r²SCAN predicts that Hf4ZrN4 [I4/m] has a volume of 13 Å3/atom.
r²SCAN predicts that Zn₁₈InZr₂₀N₄₀ [#1] has a shear elastic modulus of 82 GPa and a Young modulus of 215 GPa.
r²SCAN predicts that SrBeS₂ [#122] has a net magnetization of 0.0 μB/atom.
r2SCAN+U predicts that AlV4O8 [R3m] has a volume of 11 Å3/atom.
a learned potential, on slabs that it relaxed and DFT didn't predicts that CsCo₃InSn₄ [#191] has a mean surface energy γ of the equilibrium morphology (slabs relaxed by ML force field, not by DFT) of 0.58 J/m2, an area fraction of the dominant facet family in the Wulff shape (MLIP-relaxed slabs, no DFT relaxation) of 49 %, a Wulff shape flatness (MLIP-relaxed slabs, no DFT relaxation) of 2.43, a Wulff shape elongation (MLIP-relaxed slabs, no DFT relaxation) of 1 and an equilibrium morphology sphericity (slabs optimised by ML potential, not by DFT) of 0.82.
r2SCAN+rVV10 gives Zr₃Sb₄ [#220] a volume of 24 Å3/atom.
HSE06 gives Ac2SiO4Te [Pbcm] a calculated bandgap of 3.5 eV.
r²SCAN gives a (121)-oriented Li₂Mg₂Nb₅Ir₅Zn₄Ga₂ surface [#44] (remark: may be polar) a surface energy σ of 1.9 J/m2.
r²SCAN predicts that a (110)-oriented 3C-SiC surface [#216] has a r2SCAN energy change on adsorption of CH₄ without dissociation of -0.09 eV.
r²SCAN predicts that Ni₂Pt [#71] has a net magnetization of 0.7 μB/atom.
r²SCAN gives SrZnSi [#194] a calculated bandgap of 0.0 eV.
HSE06 gives Hf₆O₁₁F₂ [#2] a calculated bandgap of 5.8 eV.
HSE06 gives Ca₂HfO₄ [#55] a formation energy per atom of -3.3 eV/atom.
r2SCAN+rVV10 gives CsNb₁₆Si₄Te₁₆ [#12] a shear elastic modulus of 16 GPa and a Young modulus of 41 GPa.
r2SCAN+rVV10 gives Cu₂MgSiTeSe₃ [#8] a crystal density of 4.91 g cm⁻³, an energy above the convex hull of competing phases of 56 meV/atom and an E_coh of 3.72 eV/atom.
r2SCAN+rVV10 predicts that a (001)-oriented RbW₂O₄F₅ surface [#13] has an ionization potential (semilocal DFT) of 9.42 eV and an electron affinity at the semilocal level of 6.08 eV.